Calculated properties

Calculations on Ru2Co4NiPtAl8 in I4/mmm with DFT-PBEsol yield a density of 7.682 g cm⁻³, an average nearest-neighbor distance of 2.489 Å, a unit-cell edge length a of 8.157 Å, a cell parameter along the c axis of 5.896 Å, an average bond length from Ni to its 8 closest atoms of 2.516 Å and an average bond length from Pt to its 8 closest atoms of 2.559 Å.
Calculations on the (100) surface plane of Ba2TiSe4 in I4/mmm (12.3 Å thick) with DFT-PBEsol (remark: doubtful: the cell's symmetry or starting geometry may have kept it from a lower structure) yield an ionization potential of 4.3 eV.
Calculations on a neutral palladium-on-selenium antisite defect in padmaite (PdBiSe) (24 atoms per supercell, pure elements as reference) with optB88-vdW (remark: doubtful: it includes the strain energy of another functional's geometry) yield a defect formation energy of 1.2 eV.
With DFT-PBEsol, we obtain for Sc4Co3Ga in P4/mmm an average DOS within approximately ±0.4 eV of the Fermi level of 0.568 states/eV per atom, a spin polarisation in the vicinity of the Fermi level of 8.47 % and a maximum site-projected spin moment of 0.366 μB.
Calculations on Rb2SrZn2S4 in C2/m with DD-r2SCANH yield a calculated band gap of 4.1 eV.
Calculations on Te substituting for P (site 4 of 4) in B3P2Sb in P3m1 (1 in 16) with DFT-r2SCAN yield a unit-cell edge length a of 3.415 Å, a cell parameter along the c axis of 16.64 Å, a mean dopant–neighbour distance over the 4 closest atoms of 2.254 Å and a lattice volume change on a per-atom basis of 1.819 %.
Calculations on molybdenum at the cobalt position in CsCl-type cobalt monosilicide in Pm-3m (1 out of 16) with PBEsol+DMFT yield a largest persistent d-electron local moment in the paramagnet of 0.413 μB and a largest instantaneous d-electron local moment of 1.622 μB.
Calculations on indium at the gold position (next to 6 Au and 8 La) in La2Au3 in I4/mmm (1 out of 15) with DFT-PBEsol yield an average DOS within approximately ±0.4 eV of the Fermi level of 0.606 states/eV per atom.